Simulation summary

Formula & System & Theory & Ionization potential (IP) [eV] \\
\hline
wurtzite magnesium telluride (112̄0) surface & slab thickness = 20.5 Å & PBE+D3(BJ) & 5.84 \\